Computed values

DFT (r2SCAN) gives Ba₂CeO₄ in P-62m, #189 a magnetic moment of 0.0 μB per atom.
DFT (r2SCAN) gives Pb₂MoO₄ in P-4, #81 a magnetic moment of 0.0 μB per atom.
DFT (r2SCAN) predicts that NaGaSnO₄ in Pnma, #62 has a magnetic moment of 0.0 μB per atom.
r²SCAN+rVV10 gives C49 TiSi2 in Cmcm a magnetic moment of 0.0 μB per atom.
rev-vdW-DF2 predicts that 3R-NbS₂ in R3m, #160 has a magnetic moment of 0.0 μB per atom.
DFT (r2SCAN) predicts that pseudo-scheelite CsReO₄ has a magnetic moment of 0.0 μB per atom.
r²SCAN+rVV10 gives ordered Tl₂SiTe₂.₅Se₀.₅ in P-1, #2 a magnetic moment of 0.0 μB per atom.
DFT (r2SCAN) gives CaSnWO₆ in P312, #149 a magnetic moment of 0.0 μB per atom.
DFT (r2SCAN) gives Si11As4 in C2/m a magnetic moment of 0.0 μB per atom.
hybrid DFT (HSE06) gives Be₂PtS₃ in P-4m2, #115 a magnetic moment of 0.0 μB per atom.
r²SCAN+rVV10 gives ZnB2Se4 in Pban a magnetic moment of 0.0 μB per atom.
hybrid DFT (HSE06) predicts that Cu2ZnIn2S5 in Cm has a magnetic moment of 0.0 μB per atom.
HSE06+D3 gives NbWReS₆ in P1, #1 a magnetic moment of 0.0 μB per atom.
DFT (r2SCAN) gives Bi₂O₂(TeO₃) in Cm, #8 a magnetic moment of 0.0 μB per atom.
DFT (r2SCAN) gives LiAl₂F₇ in C2/c, #15 a magnetic moment of 0.0 μB per atom.
rev-vdW-DF2 predicts that NOF3 in R3m has a magnetic moment of 0.0 μB per atom.